| crystal | symmetry | system | method | remark | result |
|---|---|---|---|---|---|
| m-zirconium dioxide | - | zirconium-site zinc, in the growth that favours it most, with chemical potentials relative to the elements of -2.18 eV for Zn and -9.04 eV for Zr | r²SCAN with HSE06 band edges | not checked against measurements | formation energy at the VBM for charge state 0 3.64 eV; formation energy at the VBM for charge state -2 6.18 eV; formation energy (EF = Eg/2) 0.98 eV |
| h-boron nitride | - | nitrogen-site hydrogen, in the growth that favours it most, with chemical potentials relative to the elements of -0.71 eV for H and -2.81 eV for N | r²SCAN+rVV10 with HSE06 band edges | not checked against measurements | formation energy at the VBM for charge state +2 1.87 eV; formation energy at the VBM for charge state +1 3.45 eV; formation energy at the VBM for charge state 0 4.68 eV; formation energy at the VBM for charge state -1 9.59 eV; formation energy (EF = Eg/2) 4.68 eV |
| zinc blende GeSi | F-43m, #216 | interstitial silver, in the growth that favours it most, with chemical potentials relative to the elements of 0 eV for Ag | r²SCAN with HSE06 band edges + a hydrogenic model with r²SCAN's band mass | a lower state may be missing; not checked against measurements | formation energy at the VBM for charge state 0 3.02 eV |
| monoclinic hafnia | - | hafnium-site rhodium, in the growth that favours it most, with chemical potentials relative to the elements of -0.32 eV for Rh and -8.85 eV for Hf | r²SCAN with HSE06 band edges | a lower state may be missing; not checked against measurements | formation energy at the VBM for charge state +3 -0.01 eV |
| sapphire (aluminum oxide) | - | interstitial chlorine, in the growth that favours it most, with chemical potentials relative to the elements of -1.2 eV for Cl | r²SCAN with HSE06 band edges | a lower state may be missing; the guest may have taken a host atom's site; not checked against measurements | formation energy at the VBM for charge state +1 7.26 eV; formation energy at the VBM for charge state -1 14.96 eV; formation energy (EF = Eg/2) 10.90 eV |
| diamond cubic silicon | Fd-3m, #227 | interstitial silver, in the growth that favours it most, with chemical potentials relative to the elements of 0 eV for Ag | r²SCAN with HSE06 band edges + a hydrogenic model with r²SCAN's band mass | a lower state may be missing; not checked against measurements | formation energy at the VBM for charge state 0 2.97 eV |
| HZO (HfZrO4) | P-1, #2 | zirconium-site gold, an ordered alloy, in the growth that favours it most, with chemical potentials relative to the elements of 0 eV for Au and -9.04 eV for Zr | r²SCAN with HSE06 band edges | not checked against measurements | formation energy at the VBM for charge state +1 2.24 eV; formation energy at the VBM for charge state 0 3.98 eV; formation energy at the VBM for charge state -1 5.20 eV; formation energy at the VBM for charge state -2 8.50 eV; formation energy at the VBM for charge state -3 12.27 eV; formation energy (EF = Eg/2) 2.51 eV |
| anatase titania | - | titanium-site hafnium, in the growth that favours it most, with chemical potentials relative to the elements of -3.43 eV for Hf and -2.02 eV for Ti | r²SCAN with HSE06 band edges | not checked against measurements | formation energy at the VBM for charge state 0 0.43 eV; formation energy (EF = Eg/2) 0.43 eV |
| tausonite (STO) | - | strontium-site ruthenium, in the growth that favours it most, with chemical potentials relative to the elements of 0 eV for Ru and -5.46 eV for Sr | r²SCAN with HSE06 band edges | not checked against measurements | formation energy at the VBM for charge state -2 8.49 eV; formation energy (EF = Eg/2) 1.38 eV |
| wurtzite CdS | P63mc | interstitial Si, in the growth that favours it most, with chemical potentials relative to the elements of 0 eV for Si | r²SCAN+rVV10 with HSE06 band edges | a lower state may be missing; an unsure finite-size correction; not checked against measurements | formation energy at the VBM for charge state +3 -0.46 eV |
| ScAl7N8 | Cm, #8 | aluminum-site nickel, an ordered alloy, on the 2a site with 4 N neighbours at a mean 1.91 Å, with the pure elements as reservoirs | HSE | a hybrid suits this metal reservoir poorly; not checked against measurements | formation energy at the VBM for charge state -2 11.01 eV |
| trigonal LN | - | lithium-site lanthanum, in the growth that favours it most, with chemical potentials relative to the elements of -4.72 eV for La and -1.75 eV for Li | r²SCAN with HSE06 band edges | not checked against measurements | formation energy at the VBM for charge state +3 -6.78 eV; formation energy at the VBM for charge state +2 -6.05 eV; formation energy (EF = Eg/2) -1.02 eV |
| GaAl7N8 | Cm, #8 | aluminum-site tantalum, an ordered alloy, on the 4b site with 4 N neighbours at a mean 1.89 Å, in the growth that favours it most, with chemical potentials relative to the elements of -1.4 eV for Ta and -1.96 eV for Al | r²SCAN with HSE06 band edges | the defect may not keep this charge in a larger cell; not checked against measurements | formation energy at the VBM for charge state -2 14.64 eV |
| InAl7N8 | Cm, #8 | indium-site ruthenium, an ordered alloy, with the pure elements as reservoirs | HSE | a hybrid suits this metal reservoir poorly; not checked against measurements | formation energy at the VBM for charge state -2 10.22 eV |
| 2H-molybdenum diselenide | - | interstitial copper, in the growth that favours it most, with chemical potentials relative to the elements of 0 eV for Cu | r²SCAN+rVV10 with HSE06 band edges + a hydrogenic model with r²SCAN's band mass | a lower state may be missing; not checked against measurements | formation energy at the VBM for charge state 0 1.80 eV |
| GeSi3 | P-4m2, #115 | germanium-site fluorine, an ordered alloy, in the growth that favours it most, with chemical potentials relative to the elements of -4.24 eV for F and 0 eV for Ge | r²SCAN with HSE06 band edges | the defect may not keep this charge in a larger cell; not checked against measurements | formation energy at the VBM for charge state -2 6.21 eV |
| cubic cerium dioxide | - | interstitial molybdenum, in the growth that favours it most, with chemical potentials relative to the elements of -0.04 eV for Mo | r²SCAN with HSE06 band edges | a lower state may be missing; an unsure finite-size correction; not checked against measurements | formation energy at the VBM for charge state +6 -10.17 eV; formation energy at the VBM for charge state +5 -8.94 eV; formation energy at the VBM for charge state +4 -7.92 eV |
| wurtzite gallium(III) nitride | P63mc, #186 | interstitial tantalum, in the growth that favours it most, with chemical potentials relative to the elements of -1.4 eV for Ta | r²SCAN with HSE06 band edges | a lower state may be missing; an unsure finite-size correction; not checked against measurements | formation energy at the VBM for charge state +5 1.16 eV |
| Ta3N5 | Cmcm | B on N's site, on the 4c site with 4 Ta neighbours at a mean 2.14 Å, with the pure elements as reservoirs | HSE | a lower state may be missing; not checked against measurements | formation energy at the VBM for charge state 0 3.60 eV |
| wurtzite zinc(II) oxide | P63mc, #186 | zinc-site titanium, in the growth that favours it most, with chemical potentials relative to the elements of -3.5 eV for Ti and 0 eV for Zn | r²SCAN with HSE06 band edges | not checked against measurements | formation energy at the VBM for charge state +2 -4.22 eV; formation energy (EF = Eg/2) -1.67 eV |
| α-AlF3 | R-3c | interstitial B, in the growth that favours it most, with chemical potentials relative to the elements of 0 eV for B | r²SCAN with HSE06 band edges | a lower state may be missing; not checked against measurements | formation energy at the VBM for charge state +1 -0.65 eV; formation energy at the VBM for charge state 0 5.56 eV; formation energy at the VBM for charge state -1 13.73 eV; formation energy at the VBM for charge state -2 24.82 eV; formation energy (EF = Eg/2) 4.61 eV |
| B-tantala | C2/c, #15 | tantalum-site manganese, in the growth that favours it most, with chemical potentials relative to the elements of -4 eV for Mn and -8.07 eV for Ta | r²SCAN with HSE06 band edges | not checked against measurements | formation energy at the VBM for charge state +2 1.00 eV; formation energy at the VBM for charge state +1 1.52 eV; formation energy at the VBM for charge state 0 2.35 eV; formation energy at the VBM for charge state -1 3.57 eV; formation energy at the VBM for charge state -2 6.46 eV; formation energy at the VBM for charge state -3 9.88 eV |
| Al7BN8 | Cm, #8 | aluminum-site gallium, an ordered alloy, on the 4b site with 4 N neighbours at a mean 1.90 Å, in the growth that favours it most, with chemical potentials relative to the elements of 0 eV for Ga and -1.96 eV for Al | r²SCAN with HSE06 band edges | the host itself is unstable; the chemical potentials are unsure; not checked against measurements | formation energy at the VBM for charge state +2 -1.41 eV; formation energy at the VBM for charge state +1 -0.76 eV; formation energy at the VBM for charge state 0 -0.04 eV; formation energy (EF = Eg/2) -0.04 eV |
| PZT 50/50 (Pb2ZrTiO6) | R3m, #160 | interstitial fluorine, in the growth that favours it most, with chemical potentials relative to the elements of -3.17 eV for F | r²SCAN with HSE06 band edges | a lower state may be missing; not checked against measurements | formation energy at the VBM for charge state -1 3.62 eV; formation energy (EF = Eg/2) 1.68 eV |
| diamond (carbon) | - | scandium at a substitutional site, in the growth that favours it most, with chemical potentials relative to the elements of -1.45 eV for Sc and 0.12 eV for C | r²SCAN with HSE06 band edges | not converged with the cell's size; not checked against measurements | formation energy at the VBM for charge state +1 12.60 eV; formation energy at the VBM for charge state 0 13.51 eV; formation energy at the VBM for charge state -1 15.69 eV; formation energy (EF = Eg/2) 13.04 eV |
| wurtzite CdSe | P63mc | Cr on Cd's site, in the growth that favours it most, with chemical potentials relative to the elements of -0.02 eV for Cr and 0 eV for Cd | r²SCAN+rVV10 with HSE06 band edges | not checked against measurements | formation energy at the VBM for charge state +2 0.12 eV; formation energy at the VBM for charge state +1 0.21 eV; formation energy at the VBM for charge state 0 0.96 eV; formation energy at the VBM for charge state -1 2.88 eV; formation energy (EF = Eg/2) 0.96 eV |
| LiNbO3-type lithium tantalate | - | lithium-site ruthenium, in the growth that favours it most, with chemical potentials relative to the elements of 0 eV for Ru and -2.96 eV for Li | r²SCAN with HSE06 band edges | an unsure finite-size correction; not checked against measurements | formation energy at the VBM for charge state +5 -10.24 eV; formation energy at the VBM for charge state +4 -9.68 eV |
| zinc blende gallium(III) phosphide | F-43m, #216 | gallium-site titanium, in the growth that favours it most, with chemical potentials relative to the elements of -1.6 eV for Ti and 0 eV for Ga | r²SCAN with HSE06 band edges | not checked against measurements | formation energy at the VBM for charge state +1 1.18 eV; formation energy at the VBM for charge state 0 2.01 eV; formation energy at the VBM for charge state -1 3.56 eV; formation energy at the VBM for charge state -2 6.30 eV; formation energy (EF = Eg/2) 2.01 eV |
| MgZn7Se8 | F-43m, #216 | magnesium-site zirconium, an ordered alloy, in the growth that favours it most, with chemical potentials relative to the elements of -1.49 eV for Zr and -1.28 eV for Mg | r²SCAN with HSE06 band edges | not checked against measurements | formation energy at the VBM for charge state +2 -1.36 eV; formation energy at the VBM for charge state +1 0.14 eV; formation energy at the VBM for charge state 0 2.46 eV; formation energy (EF = Eg/2) 1.14 eV |
| tungsten(VI) oxide (WO3) | P21/c, #14 | interstitial phosphorus, in the growth that favours it most, with chemical potentials relative to the elements of -2.79 eV for P | r²SCAN with HSE06 band edges | a lower state may be missing; an unsure finite-size correction; not checked against measurements | formation energy at the VBM for charge state +5 -10.63 eV; formation energy (EF = Eg/2) -2.86 eV |
| orthorhombic germanium monoselenide | - | germanium-site aluminum, in the growth that favours it most, with chemical potentials relative to the elements of -1.81 eV for Al and 0 eV for Ge | r²SCAN+rVV10 with HSE06 band edges | not checked against measurements | formation energy at the VBM for charge state +1 1.06 eV; formation energy at the VBM for charge state 0 1.56 eV; formation energy at the VBM for charge state -1 2.31 eV; formation energy (EF = Eg/2) 1.56 eV |
| zinc blende gallium(III) arsenide | - | gallium-site platinum, in the growth that favours it most, with chemical potentials relative to the elements of -0.94 eV for Pt and -0.48 eV for Ga | r²SCAN with HSE06 band edges | not checked against measurements | formation energy at the VBM for charge state 0 2.35 eV; formation energy at the VBM for charge state -1 3.11 eV; formation energy at the VBM for charge state -2 4.29 eV; formation energy (EF = Eg/2) 2.35 eV |